Simulation summary

wurtzite CuCl, (10-10) surface, 9.9 Å slab by r²SCAN (remark: doubtful: the cells may differ in a second way, such as a distortion that only some of them made, so their differences needn't come from the stated change) → conduction band minimum below the vacuum level 3.99 eV
FeCo3 (Pmmm), (110) surface, 6.0 Å film by PBEsol → magnetic moment per atom 1.89 μ_B/atom
ordered InAlAs0.25P0.75Bi (Imm2, orthorhombic) by PBEsol → V/N 28.6 Å³ per atom
Cr, (111) film, about 11 Å thick, with Mn for the outermost Cr by PBEsol → nearest-neighbor distance averaged over all atoms 2.329 Å, geometric thickness (center to center of the outermost atoms) 10.04 Å, nearest-neighbor distance between a substituted site and the rest of the film 2.160 Å
zircon-type HfSiO4, (110) surface, 4.7 Å slab by PBE → conduction band minimum below the vacuum level 3.89 eV
Ge2SbAlSe5 (P3m1, trigonal) by rev-vdW-DF2 → V/N 23.4 Å³ per atom
ordered Zr0.5Ti0.5Si2 (Amm2, orthorhombic), Mo_{Ti} defect, on 1 of 5 sublattice sites by PBEsol → N(E) within ~0.4 eV of EF 0.341 states/eV per atom
Ni2Cu (I4/mmm), (100) surface, 6.2 Å film by PET-OMat-S (machine-learned potential) → surface energy σ 2.21 J m-2
HfCoNiSi2 (I-4m2, tetragonal), (100) surface, 7.4 Å slab by PBEsol → N(E) within ~0.2 eV of EF 0.755 states/eV per atom
ordered In0.5Ga0.5As0.5Sb0.5 (Pm, monoclinic) by PBEsol → calculated bandgap energy 0.00 eV
WGeSi, (110) film, about 9 Å thick by PBEsol → N(E) within ~0.2 eV of EF 0.622 states/eV per atom
ordered Ba0.5Sr0.25Ca0.25TiO3 (I4/mmm, tetragonal) by r²SCAN (remark: doubtful: it includes the strain energy of another functional's geometry) → excess enthalpy over a mechanical mixture of P4/mmm BaSrTi2O6 and P4/mmm BaCaTi2O6 1.001 meV per atom
AuCuSn2 (Pnnm, orthorhombic), (001) surface, 8.7 Å slab by PBE → electron work function 4.40 eV
Co3Cu3Cd2N2 (P-4m2, tetragonal) by PBE → unit cell dimension a 3.893 Å, length of lattice vector c 7.848 Å
ordered Ga0.5Al0.5As0.5Sb0.5 (R3m, rhombohedral), (11-20) surface, 4.2 Å slab by PET-MAD-S 1.6 (machine-learned potential) → surface energy σ 0.55 J m-2
LaYNb2O8 (C2, monoclinic) by HSE06@PBE → calculated bandgap energy 5.72 eV